Simulation summary

[RPBE] B at the grain boundary of a Σ7 (321)[1̄11] symmetric tilt bicrystal of bcc W, 1.06 solute atoms/nm² (remark: the same calculation in r2SCAN missed its lab check): segregation energy from its most stable site in bulk W (negative if bound) (most stable site) = -3.22 eV